First-principles data

Compound	Space group	Case	Method	Remark	Result
BaMgAsF	-	(100) film, about 11 Å thick (on the ordered crystal's own axes)	HISS	-	calculated lowest direct band-gap energy E_dir 2.174 eV
TiTa2C2	C2/c, No. 15	point defect B_{C}, 1 out of 12	DFT-PBEsol	-	density of states N(E) averaged over approximately E_F ± 0.4 eV 0.492 states/eV per atom
L12 TiRh3	-	point defect Au_{Rh}, 1 out of 24	DFT-r2SCAN	-	unit-cell edge length a 3.829 Å; average distance from the dopant site to its 12 nearest neighbors 2.746 Å; change in average atomic volume 0.693 %
Cu2Bi2O2SSe	P4mm, No. 99	-	SOGGA	doubtful: it includes the strain energy of another functional's geometry	formation energy -0.74 eV atom⁻¹
In2GaAl3N6	R3, No. 146	-	TASK	-	calculated largest energy gap near the Fermi level 2.642 eV; calculated occupied-unoccupied gap 2.642 eV
Ca2CdO3	P-3m1	(10-10) surface, 11.7 Å film	HSEsol	-	valence band maximum below the vacuum level 4.06 eV
La3PdZn	-	thin (110)-oriented layer, thickness: approx. 10 Å, indexing: ordered cell	DFT-PBEsol	-	unit-cell edge length a 5.717 Å; lattice parameter b 9.031 Å; ⟨d_NN⟩ 2.843 Å; distance between the outermost atomic planes 8.840 Å
AgAlSnSe4	Imma, No. 74	point defect Br_{Se} (next to 1 Ag, 2 Al and 1 Sn), 1 out of 16	WC	doubtful: it includes the strain energy of another functional's geometry	ΔE_sub -0.42 eV
KMnCO3F	P-6c2, No. 188	point defect v_{O} (q = 0), periodic cell with 42 atoms	PBE0	not the ground state	calculated largest energy gap near the Fermi level 4.717 eV; calculated occupied-unoccupied gap 4.717 eV; total spin moment m_s of the cell 30 μB; maximum spin magnetic moment on a single atom 4.412 μB
CuPdCo8Ni	Cm, No. 8	-	HSE03	-	density of states N(E) averaged over approximately E_F ± 0.4 eV 0.356 states/eV per atom; spin polarization near E_F -38.29 %; maximum spin magnetic moment on a single atom 2.182 μB
In7P2Sb5	P1, No. 1	point defect Te_{Sb} (site 5 of 5), 1 out of 10	DFT-r2SCAN	-	unit-cell edge length a 4.540 Å; lattice parameter b 7.832 Å; c lattice constant 13.50 Å; average distance from the dopant site to its 4 nearest neighbors 2.940 Å; change in average atomic volume 1.292 %
TaW3Mo4	Pmmm	V substituting for Mo (next to 8 W), 1 in 16	DFT-HSE06	-	ΔE_sub -0.29 eV